Computed values

## MgO (magnesium oxide) [Fm-3m, no. 225], sheared by +1.5% between the [001] and [110] axes
DFT (r2SCAN) results
hole effective mass mh* harmonically averaged over directions: 0.943 m_e
total energy per atom referenced to zero strain: 1.028 meV atom⁻¹
stress in shear: 2.381 GPa